DFT results

r2SCAN gives lithium at an interstitial site (Li_i) in Si (silicon) (in the q = +1 charge state) (remark: such values missed their lab check; one k-point can split like atoms by about 0.3 eV; the frozen core may make Si's shifts 10 to 20% too large) an initial-state Si 2p binding-energy shift from the perfect crystal (mean over 4 atoms 2.4 Å from the defect's centre) of 0.52 eV, an initial-state Si 2p binding-energy shift from the perfect crystal (mean over 6 atoms 2.7 Å from the defect's centre) of 0.46 eV and an initial-state Si 2p binding-energy shift from the perfect crystal (mean over 5 atoms 4.5 Å from the defect's centre) of 0.26 eV.